With r2SCAN ΔSCF on r2SCAN+rVV10 geometries, we obtain for a Ru atom (bonded to 5 O, and to 2 Ru of the surface) of intact adsorbed Ru(acac)3 on bare (0001)-oriented ruthenium surface (θ = 0.63 nm⁻²) (remark: its lab check passed, but had no case like this; partly dissociated, with a bond stretched by over 18%; less sure for a transition metal in a compound) a Ru 3d5/2 core-level binding energy relative to E_F (calibrated against one experimental peak) of 280.62 eV, a Ru 3d5/2 BE shift from the substrate signal of 0.63 eV, an initial-state contribution to the substrate-referenced ruthenium 3d5/2 binding-energy shift of 0.38 eV and a final-state relaxation term in BE(Ru 3d5/2) − BE(substrate Ru 3d5/2) of 0.25 eV.